ZnNiRh4, (100) thin film, about 13 Å thick, orientation given in the ordered crystal's axes, with iron in place of the outermost nickel by r2SCAN meta-GGA → density of states within about 0.2 eV of the Fermi level 1.163 states/eV per atom, spin polarisation near the Fermi level 2.87 %, largest spin moment on one atom 3.444 μB
SrAuCuGe2 (I-4m2), (100) surface, 6.5 Å film by HSEsol → density of states within about 0.2 eV of the Fermi level 0.359 states/eV per atom
Ni5GeAs2, (001) thin film, about 11 Å thick, orientation given in the ordered crystal's axes, with phosphorus in place of the outermost arsenic by DFT (PBEsol) → density of states within about 0.2 eV of the Fermi level 0.604 states/eV per atom
cubic AlRhIrMg (F-43m), (110) face, 4.3 Å thick film by HSE12s → density of states within about 0.2 eV of the Fermi level 0.461 states/eV per atom